Simulation summary

With r2SCAN meta-GGA, we obtain for AuSn5As4 (space group I4/mmm) a R(450 nm) of 77 %, a R(550 nm) of 75 %, a R(633 nm) of 72 % and a R(650 nm) of 72 %.
Calculations on trigonal La₂AgAu₆ (space group P3̄m1) with r2SCAN meta-GGA yield a R(450 nm) of 37 %, a R(550 nm) of 55 %, a R(633 nm) of 63 % and a R(650 nm) of 63 %.